{"compound": "InS", "space_group": "No. 225", "method": "GGA-PBE", "near-Fermi-level density of states (DOS, window half-width ≈ 0.2 eV) [states/eV per atom]": 0.485}
{"compound": "TiMoCo", "space_group": "No. 46", "system": "(100) plane strained biaxially by -1.2%", "method": "RPBE", "near-Fermi-level density of states (DOS, window half-width ≈ 0.2 eV) [states/eV per atom]": 1.010}
{"compound": "hexagonal diamond Sn", "space_group": "No. 194", "method": "r²SCAN", "near-Fermi-level density of states (DOS, window half-width ≈ 0.2 eV) [states/eV per atom]": 0.023}
{"compound": "NiO", "space_group": "Fm-3m", "system": "+0.75% biaxial strain in the (001) plane", "method": "LDA (VWN)", "remark": "not the ground state", "near-Fermi-level density of states (DOS, window half-width ≈ 0.2 eV) [states/eV per atom]": 0.963, "mean carrier speed at the Fermi energy [10⁵ m/s]": 4.084, "largest atomic spin magnetic moment [μB]": 0.000, "experimental value": "unstrained NiO (Fm-3m): ordered moment 1.9 μB (for Ni)"}
{"compound": "Mg2CdWTe6", "space_group": "No. 44", "method": "GGA-PBEsol", "remark": "doubtful", "near-Fermi-level density of states (DOS, window half-width ≈ 0.2 eV) [states/eV per atom]": 0.206}
{"compound": "NbPtS4", "space_group": "No. 10", "system": "under 1 GPa pressure", "method": "PBE+D3(BJ)", "near-Fermi-level density of states (DOS, window half-width ≈ 0.2 eV) [states/eV per atom]": 0.623}
{"compound": "NaLiNb2Se6", "space_group": "No. 155", "method": "GGA-PBE", "remark": "doubtful", "near-Fermi-level density of states (DOS, window half-width ≈ 0.2 eV) [states/eV per atom]": 0.210}
{"compound": "alpha-Fe", "method": "r²SCAN", "near-Fermi-level density of states (DOS, window half-width ≈ 0.2 eV) [states/eV per atom]": 0.751, "mean carrier speed at the Fermi energy [10⁵ m/s]": 4.438, "spin polarization near EF [%]": -67.41, "VRH shear modulus G [GPa]": 66.35, "Hill Young's modulus EH [GPa]": 177.4, "single-crystal elastic constant C11 [GPa]": 230.0, "experimental value": "shear modulus 80.26 GPa (298 K), Young's modulus 211.4 GPa (293 K, soft), C11 226 GPa (α, 298 K)"}
{"compound": "RuIrAgCu", "space_group": "No. 156", "method": "GGA-PBE", "near-Fermi-level density of states (DOS, window half-width ≈ 0.2 eV) [states/eV per atom]": 0.807, "mean carrier speed at the Fermi energy [10⁵ m/s]": 4.494, "intraband plasma frequency ωp (isotropic average) [eV]": 6.022, "Drude ħω_p (ab-plane component) [eV]": 6.548, "ωp ∥ c [eV]": 4.798, "orientation-averaged ρλ product [10⁻¹⁶ Ω m²]": 7.452}
{"compound": "Sr2ZrNbO6", "space_group": "No. 123", "method": "r²SCAN", "near-Fermi-level density of states (DOS, window half-width ≈ 0.2 eV) [states/eV per atom]": 0.257}
{"compound": "RhCo", "space_group": "R-3m", "method": "WC", "near-Fermi-level density of states (DOS, window half-width ≈ 0.2 eV) [states/eV per atom]": 1.522, "mean carrier speed at the Fermi energy [10⁵ m/s]": 3.440, "spin polarization near EF [%]": -25.52, "largest atomic spin magnetic moment [μB]": 1.848}
{"compound": "HgZnBiCl", "space_group": "P3m1", "method": "LAK", "near-Fermi-level density of states (DOS, window half-width ≈ 0.2 eV) [states/eV per atom]": 0.224, "mean carrier speed at the Fermi energy [10⁵ m/s]": 4.085}